Relaxed structures from a DFT study of AlH(CH3)2 adsorbed on Al/Ni-terminated NiAl(110) precovered with 5.3 CH3 per nm²

They can include metastable forms and reference structures, such as a clean host or a free molecule. Learned potentials proposed many of the starting structures, and made any amorphous part.

A slab (Al33C7H22Ni32), relaxed in rev-vdW-DF2 with the first 32 atoms held:
94
Lattice="9.9787 0 0 -3.3262 9.408 0 0 0 25" pbc="T T F"
Ni 0 0 6
Al 2.495 0 6
Ni 4.989 0 6
Al 7.484 0 6
Al -0.832 2.352 6
Ni 1.663 2.352 6
Al 4.158 2.352 6
Ni 6.652 2.352 6
Ni -1.663 4.704 6
Al 0.832 4.704 6
Ni 3.326 4.704 6
Al 5.821 4.704 6
Al -2.495 7.056 6
Ni 0 7.056 6
Al 2.495 7.056 6
Ni 4.989 7.056 6
Al 0.832 1.176 8.037
Ni 3.326 1.176 8.037
Al 5.821 1.176 8.037
Ni 8.316 1.176 8.037
Ni 0 3.528 8.037
Al 2.495 3.528 8.037
Ni 4.989 3.528 8.037
Al 7.484 3.528 8.037
Al -0.832 5.88 8.037
Ni 1.663 5.88 8.037
Al 4.158 5.88 8.037
Ni 6.653 5.88 8.037
Ni -1.663 8.232 8.037
Al 0.832 8.232 8.037
Ni 3.326 8.232 8.037
Al 5.821 8.232 8.037
Ni 0.023 0.016 9.973
Al 2.506 0.012 10.005
Al -0.806 2.364 10.032
Ni -1.662 4.71 10.032
Al 0.832 4.681 10.007
Al 5.822 4.717 9.986
Ni -0.024 7.036 9.985
Al 7.453 7.062 10.001
Ni 6.635 2.335 10.101
Al 2.481 7.036 10.073
Ni 4.963 7.029 10.068
Al 4.144 9.4 10.067
Ni 5.015 0.041 10.157
Ni 1.717 2.387 10.177
Al 4.174 2.362 10.193
Ni 3.304 4.673 10.249
Ni 8.332 1.225 11.927
Ni 6.655 5.937 11.95
Ni -1.692 8.239 11.93
Ni 0.008 3.547 12.008
Al 7.535 3.531 12.048
Ni 5.149 3.794 12
Ni 1.501 5.764 11.971
Al -0.904 5.953 12.048
Al 0.804 8.153 12.015
Ni 3.294 8.258 12.025
Al 5.861 8.294 12.026
Ni 3.215 0.99 12.075
Al 0.757 1.175 12.105
Al 4.079 5.989 12.181
Al 5.74 1.23 12.381
Al 2.644 3.426 12.451
H 3.55 1.126 13.574
C 6.369 4.464 13.673
C 0.223 5.087 13.656
C 3.806 7.084 13.933
H 0.153 4.021 13.982
H 6.502 5.533 13.964
H 3.438 8.142 13.973
H 5.417 4.132 14.131
H 1.164 5.478 14.087
Al -0.993 9.204 14.132
H 7.162 3.917 14.227
H -0.579 5.611 14.217
C 6.208 1.22 14.364
C 2.84 3.543 14.477
H 3.083 6.53 14.549
H 4.774 7.108 14.463
H 7.293 1.215 14.564
H 5.773 0.322 14.829
H 0.198 1.346 14.772
H 3.717 2.951 14.778
H 5.769 2.092 14.873
H 2.956 4.555 14.889
H 1.098 7.709 14.925
H 1.965 3.082 14.963
C 0.85 0.581 15.224
C 0.191 8.164 15.353
H -3.137 9.157 15.528
H -0.384 7.357 15.839
H 1.286 1.012 16.142
H 0.519 8.85 16.153

A slab (Al33C7H22Ni32), relaxed in rev-vdW-DF2 with the first 32 atoms held:
94
Lattice="9.9787 0 0 -3.3262 9.408 0 0 0 25" pbc="T T F"
Ni 0 0 6
Al 2.495 0 6
Ni 4.989 0 6
Al 7.484 0 6
Al -0.832 2.352 6
Ni 1.663 2.352 6
Al 4.158 2.352 6
Ni 6.652 2.352 6
Ni -1.663 4.704 6
Al 0.832 4.704 6
Ni 3.326 4.704 6
Al 5.821 4.704 6
Al -2.495 7.056 6
Ni 0 7.056 6
Al 2.495 7.056 6
Ni 4.989 7.056 6
Al 0.832 1.176 8.037
Ni 3.326 1.176 8.037
Al 5.821 1.176 8.037
Ni 8.316 1.176 8.037
Ni 0 3.528 8.037
Al 2.495 3.528 8.037
Ni 4.989 3.528 8.037
Al 7.484 3.528 8.037
Al -0.832 5.88 8.037
Ni 1.663 5.88 8.037
Al 4.158 5.88 8.037
Ni 6.653 5.88 8.037
Ni -1.663 8.232 8.037
Al 0.832 8.232 8.037
Ni 3.326 8.232 8.037
Al 5.821 8.232 8.037
Ni 1.693 2.369 9.988
Al 4.195 2.354 10.014
Al 0.812 4.715 10.018
Ni 3.316 4.699 10.03
Al 5.829 4.681 10.001
Ni 4.986 7.058 10.042
Ni -3.297 9.379 10.048
Al -0.815 9.388 10.01
Ni 1.677 9.405 10.016
Al 4.169 9.402 10
Al -0.826 2.367 10.124
Al 7.491 7.017 10.127
Al 2.466 7.058 10.065
Ni 6.717 2.375 10.152
Ni -0.058 7.005 10.197
Ni 8.309 4.7 10.341
Ni 3.326 1.168 11.944
Ni 8.285 0.978 11.996
Al 0.819 1.265 12
Ni 4.975 3.52 11.958
Ni 0.135 3.634 12.012
Ni 6.469 5.713 12.001
Ni 1.634 5.855 12.012
Al 4.077 5.902 12.018
Ni 3.358 8.268 11.997
Al 5.743 1.187 12.06
Al 2.557 3.462 12.057
Al 0.895 8.24 12.096
Al 5.927 8.157 12.064
Ni -1.613 8.416 12.072
Al 7.575 3.394 12.411
Al -0.971 5.981 12.464
H -2.057 8.326 13.55
C 1.459 4.322 13.672
C 5.202 5.201 13.709
C 4.778 8.937 13.71
H 1.5 5.386 14.008
Al 2.561 0.237 14.13
H 8.183 0.556 14.115
H 0.515 3.905 14.077
H 5.104 4.154 14.061
H 6.161 5.587 14.11
H 3.798 8.537 14.052
H 2.261 3.806 14.241
H 4.412 5.77 14.244
H 5.541 8.356 14.27
C 7.482 2.999 14.415
C -1.068 5.997 14.497
H 6.736 2.216 14.634
H 0.359 1.619 14.814
H 8.453 2.648 14.8
H -2.036 6.415 14.815
H -0.289 6.673 14.881
H 1.42 8.239 14.864
H 7.201 3.886 15
H -0.94 5.024 14.985
C 1.25 1.19 15.298
C 0.738 8.997 15.282
H 4.682 0.473 15.526
H 1.742 2.002 15.859
H 0.891 0.456 16.043
H 0.337 8.601 16.232

A slab (Al33C7H22Ni32), relaxed in rev-vdW-DF2 with the first 32 atoms held:
94
Lattice="9.9787 0 0 -3.3262 9.408 0 0 0 25" pbc="T T F"
Ni 0 0 6
Al 2.495 0 6
Ni 4.989 0 6
Al 7.484 0 6
Al -0.832 2.352 6
Ni 1.663 2.352 6
Al 4.158 2.352 6
Ni 6.652 2.352 6
Ni -1.663 4.704 6
Al 0.832 4.704 6
Ni 3.326 4.704 6
Al 5.821 4.704 6
Al -2.495 7.056 6
Ni 0 7.056 6
Al 2.495 7.056 6
Ni 4.989 7.056 6
Al 0.832 1.176 8.037
Ni 3.326 1.176 8.037
Al 5.821 1.176 8.037
Ni 8.316 1.176 8.037
Ni 0 3.528 8.037
Al 2.495 3.528 8.037
Ni 4.989 3.528 8.037
Al 7.484 3.528 8.037
Al -0.832 5.88 8.037
Ni 1.663 5.88 8.037
Al 4.158 5.88 8.037
Ni 6.653 5.88 8.037
Ni -1.663 8.232 8.037
Al 0.832 8.232 8.037
Ni 3.326 8.232 8.037
Al 5.821 8.232 8.037
Ni 0.005 0.042 10.038
Al 2.507 0.027 10.026
Ni 6.662 2.344 10.049
Ni -1.651 4.711 10.037
Al 0.835 4.682 10.001
Al 5.819 4.71 9.993
Ni -0.024 7.043 9.987
Al 7.463 7.071 10.014
Al -0.814 2.346 10.084
Al 4.174 2.348 10.137
Al 2.492 7.007 10.064
Ni 4.969 7.029 10.087
Ni 1.683 9.404 10.091
Al 4.163 9.401 10.062
Ni 1.722 2.392 10.191
Ni 3.31 4.646 10.258
Ni 6.665 5.895 11.947
Al 7.558 3.524 12.024
Ni 0.045 3.563 12.013
Ni 5.165 3.668 11.992
Ni 1.524 5.756 11.97
Al 0.837 8.137 12.013
Ni 3.308 8.217 11.994
Al 5.9 8.245 12.037
Ni -1.647 8.262 11.958
Ni 3.351 1.004 12.115
Ni 8.249 1.143 12.106
Al 0.79 1.18 12.12
Al 5.83 1.194 12.132
Al -0.888 5.956 12.052
Al 4.114 5.934 12.181
Al 2.646 3.426 12.461
H 3.748 1.076 13.611
C 6.395 4.384 13.676
C 0.23 5.075 13.663
C 3.83 7.002 13.937
H 3.312 7.998 13.947
C 7.306 1.178 13.984
H 0.165 4.008 13.989
H 6.455 5.463 13.954
H 5.457 4 14.125
H 1.169 5.471 14.092
H -0.575 5.598 14.224
Al -0.892 9.198 14.154
H 6.239 1.278 14.301
H 7.211 3.908 14.255
H 7.648 0.252 14.46
H 7.812 2.018 14.479
C 2.841 3.504 14.492
H 4.788 7.151 14.464
H 3.176 6.387 14.573
H 0.299 1.316 14.827
H 3.74 2.942 14.784
H 2.917 4.511 14.926
H 1.216 7.713 14.91
H 1.984 3.003 14.967
C 0.958 0.552 15.27
C 0.331 8.184 15.362
H -3.019 9.119 15.569
H -0.221 7.397 15.903
H 0.7 8.897 16.122
H 1.392 0.979 16.192

A slab (Al33C7H22Ni32), relaxed in rev-vdW-DF2 with the first 32 atoms held:
94
Lattice="9.9787 0 0 -3.3262 9.408 0 0 0 25" pbc="T T F"
Ni 0 0 6
Al 2.495 0 6
Ni 4.989 0 6
Al 7.484 0 6
Al -0.832 2.352 6
Ni 1.663 2.352 6
Al 4.158 2.352 6
Ni 6.652 2.352 6
Ni -1.663 4.704 6
Al 0.832 4.704 6
Ni 3.326 4.704 6
Al 5.821 4.704 6
Al -2.495 7.056 6
Ni 0 7.056 6
Al 2.495 7.056 6
Ni 4.989 7.056 6
Al 0.832 1.176 8.037
Ni 3.326 1.176 8.037
Al 5.821 1.176 8.037
Ni 8.316 1.176 8.037
Ni 0 3.528 8.037
Al 2.495 3.528 8.037
Ni 4.989 3.528 8.037
Al 7.484 3.528 8.037
Al -0.832 5.88 8.037
Ni 1.663 5.88 8.037
Al 4.158 5.88 8.037
Ni 6.653 5.88 8.037
Ni -1.663 8.232 8.037
Al 0.832 8.232 8.037
Ni 3.326 8.232 8.037
Al 5.821 8.232 8.037
Ni 0.014 0.014 9.985
Al 2.505 0.015 10.014
Al -0.804 2.369 10.032
Ni -1.665 4.717 10.036
Al 0.831 4.686 10.01
Al 5.826 4.711 9.981
Ni -0.023 7.038 9.992
Ni 4.984 7.036 10.028
Al 7.46 7.064 10.005
Ni 6.636 2.33 10.106
Al 2.48 7.04 10.058
Al 4.14 9.394 10.081
Ni 5.025 0.03 10.18
Ni 1.715 2.388 10.183
Al 4.174 2.351 10.194
Ni 3.301 4.656 10.207
Ni 8.34 1.234 11.923
Ni -1.704 8.24 11.943
Al 7.538 3.534 12.044
Ni 0.019 3.564 12.012
Ni 5.145 3.796 11.999
Ni 1.537 5.787 11.969
Ni 6.642 5.938 11.95
Al 0.798 8.155 12.03
Al 5.832 8.281 12.043
Ni 3.214 0.997 12.09
Al 0.755 1.178 12.111
Al -0.9 5.952 12.052
Al 4.09 5.989 12.087
Ni 3.29 8.183 12.06
Al 5.749 1.218 12.363
Al 2.648 3.439 12.458
H 3.527 1.152 13.595
C 6.379 4.446 13.678
C 0.213 5.086 13.66
C 3.912 7.336 13.909
H 0.161 4.024 13.997
H 6.503 5.511 13.982
H 5.435 4.092 14.134
H 1.163 5.493 14.059
Al -1.01 9.226 14.142
H 7.179 3.897 14.221
H -0.579 5.611 14.234
H 4.119 6.292 14.244
C 6.237 1.182 14.335
H 4.739 7.918 14.349
H 2.986 7.601 14.439
H 7.323 1.193 14.529
C 2.85 3.603 14.481
H 5.827 0.263 14.779
H 0.191 1.4 14.766
H 3.741 3.041 14.796
H 5.783 2.035 14.863
H 2.937 4.63 14.872
H 1.988 3.134 14.98
H 0.999 7.641 14.965
C 0.836 0.631 15.222
C 0.13 8.168 15.389
H -3.158 9.218 15.54
H -0.487 7.412 15.905
H 1.28 1.067 16.135
H 0.51 8.857 16.163

A slab (Al33C7H22Ni32), relaxed in rev-vdW-DF2 with the first 32 atoms held:
94
Lattice="9.9787 0 0 -3.3262 9.408 0 0 0 25" pbc="T T F"
Ni 0 0 6
Al 2.495 0 6
Ni 4.989 0 6
Al 7.484 0 6
Al -0.832 2.352 6
Ni 1.663 2.352 6
Al 4.158 2.352 6
Ni 6.652 2.352 6
Ni -1.663 4.704 6
Al 0.832 4.704 6
Ni 3.326 4.704 6
Al 5.821 4.704 6
Al -2.495 7.056 6
Ni 0 7.056 6
Al 2.495 7.056 6
Ni 4.989 7.056 6
Al 0.832 1.176 8.037
Ni 3.326 1.176 8.037
Al 5.821 1.176 8.037
Ni 8.316 1.176 8.037
Ni 0 3.528 8.037
Al 2.495 3.528 8.037
Ni 4.989 3.528 8.037
Al 7.484 3.528 8.037
Al -0.832 5.88 8.037
Ni 1.663 5.88 8.037
Al 4.158 5.88 8.037
Ni 6.653 5.88 8.037
Ni -1.663 8.232 8.037
Al 0.832 8.232 8.037
Ni 3.326 8.232 8.037
Al 5.821 8.232 8.037
Al 2.518 0.004 9.99
Ni 5.02 -0.001 10.012
Ni 1.679 2.359 10.013
Al 4.189 2.352 10.041
Al 0.823 4.707 10.019
Ni 3.323 4.691 10.037
Al 5.833 4.684 10.011
Ni 4.99 7.052 10.03
Al 4.163 9.399 10.007
Ni 6.652 9.399 10.008
Ni -0.022 7.017 10.118
Al 7.492 7.011 10.096
Al 2.48 7.064 10.064
Al -0.818 2.352 10.153
Ni 6.71 2.375 10.161
Ni 8.316 4.675 10.293
Ni 3.309 1.151 11.944
Ni -1.604 8.364 11.905
Ni 8.245 0.974 12.013
Ni 4.996 3.553 11.993
Ni 0.155 3.655 12.031
Ni 6.525 5.758 12.003
Ni 1.667 5.859 11.988
Al 4.101 5.906 12.026
Al 5.918 8.173 12.046
Ni 3.345 8.265 12.017
Al 0.828 1.194 12.069
Al 5.73 1.197 12.079
Al 2.556 3.46 12.076
Al 0.876 8.254 12.106
Al -0.906 5.975 12.333
Al 7.6 3.409 12.408
C 1.403 4.298 13.714
C 5.235 5.14 13.679
C 4.73 8.953 13.689
H 5.176 4.091 14.042
H 1.525 5.358 14.03
H 3.749 8.548 14.034
H 8.141 0.564 14.119
H 0.437 3.95 14.136
H 6.186 5.559 14.073
H 4.45 5.687 14.244
H 5.484 8.353 14.247
H 2.179 3.734 14.277
C -1.02 6.514 14.329
H -1.633 7.436 14.25
C 7.663 3.116 14.431
H 6.884 2.397 14.738
H 8.635 2.701 14.743
H -0.037 6.755 14.758
H -1.519 5.723 14.906
H 7.49 4.034 15.012
H 0.899 0.568 15.083
H 2.563 0.433 15.681
C 1.512 0.214 15.931
H 6.381 7.15 15.989
Al -2.126 7.714 16.35
H 1.248 0.839 16.803
H -1.164 5.703 17.678
C -1.066 6.799 17.73
H 0.006 7.043 17.657
H -1.393 7.102 18.739
